According to r2SCAN meta-GGA, monoclinic Sr₆PtAu₂ in P2₁/c has a mean Bader charge on strontium atoms of 1.08 e, a mean Bader charge on platinum atoms of -2.22 e and a mean Bader charge on gold atoms of -2.12 e.
At the r2SCAN+rVV10 level, triclinic C₂₂H₁₆Cd₂N₆O₈ in P-1 shows a mean Bader charge on cadmium atoms of 1.38 e, a mean Bader charge on carbon atoms of 0.62 e, a mean Bader charge on oxygen atoms of -1.25 e, a mean Bader charge on nitrogen atoms of -1.28 e and a mean Bader charge on hydrogen atoms of 0.08 e.
At the r2SCAN meta-GGA level, monoclinic VCrP₄ in Cm shows a mean Bader charge on vanadium atoms of 1.20 e, a mean Bader charge on chromium atoms of 0.91 e and a mean Bader charge on phosphorus atoms of -0.53 e.
At the r2SCAN meta-GGA level, AcPd4Al in Cmmm shows a mean Bader charge on actinium atoms of 1.76 e, a mean Bader charge on palladium atoms of -0.85 e and a mean Bader charge on aluminum atoms of 1.63 e.
According to r2SCAN+U, triclinic CaFeV(P₂O₇)₂ in P1 has a mean Bader charge on calcium atoms of 1.67 e, a mean Bader charge on iron atoms of 2.08 e, a mean Bader charge on vanadium atoms of 2.09 e, a mean Bader charge on phosphorus atoms of 3.88 e and a mean Bader charge on oxygen atoms of -1.53 e.
At the r2SCAN meta-GGA level, MgRhAl3 in Pnma shows a mean Bader charge on magnesium atoms of 1.52 e, a mean Bader charge on rhodium atoms of -4.23 e and a mean Bader charge on aluminum atoms of 0.90 e.
According to r2SCAN+U, BaSrNp2O6 in Cmmm has a mean Bader charge on barium atoms of 1.57 e, a mean Bader charge on strontium atoms of 1.64 e, a mean Bader charge on neptunium atoms of 2.46 e and a mean Bader charge on oxygen atoms of -1.36 e.
At the r2SCAN meta-GGA level, monoclinic Ag₂Mn₂TaS₆ in C2/m shows a mean Bader charge on silver atoms of 0.54 e, a mean Bader charge on manganese atoms of 1.30 e, a mean Bader charge on tantalum atoms of 2.21 e and a mean Bader charge on sulfur atoms of -0.98 e.
At the r2SCAN meta-GGA level, hexagonal Zr₃O in P6₃22 shows a mean Bader charge on zirconium atoms of 0.50 e and a mean Bader charge on oxygen atoms of -1.50 e.
According to r2SCAN+U, tetragonal Ba₂YMoO₆ in I4/mmm has a mean Bader charge on barium atoms of 1.59 e, a mean Bader charge on yttrium atoms of 2.20 e, a mean Bader charge on molybdenum atoms of 2.67 e and a mean Bader charge on oxygen atoms of -1.34 e.
At the r2SCAN meta-GGA level, La3Cu4Ge4 in Immm shows a mean Bader charge on lanthanum atoms of 1.48 e, a mean Bader charge on copper atoms of -0.20 e and a mean Bader charge on germanium atoms of -0.91 e.
According to r2SCAN meta-GGA, tetragonal ScTi₃Zn₄ in P4/mmm has a mean Bader charge on scandium atoms of 1.42 e, a mean Bader charge on titanium atoms of 1.05 e and a mean Bader charge on zinc atoms of -1.14 e.
At the r2SCAN meta-GGA level, tetragonal Ba₂Pd₃PtGa₄ in P-4m2 shows a mean Bader charge on barium atoms of 1.27 e, a mean Bader charge on palladium atoms of -0.83 e, a mean Bader charge on platinum atoms of -1.08 e and a mean Bader charge on gallium atoms of 0.25 e.
At the r2SCAN meta-GGA level, tetragonal HfFeCo₂B in P4/mmm shows a mean Bader charge on hafnium atoms of 1.68 e, a mean Bader charge on iron atoms of -0.20 e, a mean Bader charge on cobalt atoms of -0.44 e and a mean Bader charge on boron atoms of -0.61 e.
At the r2SCAN meta-GGA level, Mg5Au4Bi in P4/mmm shows a mean Bader charge on magnesium atoms of 1.59 e, a mean Bader charge on gold atoms of -1.76 e and a mean Bader charge on bismuth atoms of -0.95 e.
At the r2SCAN meta-GGA level, hexagonal YRhIn in P-62m shows a mean Bader charge on yttrium atoms of 1.66 e, a mean Bader charge on rhodium atoms of -1.56 e and a mean Bader charge on indium atoms of -0.11 e.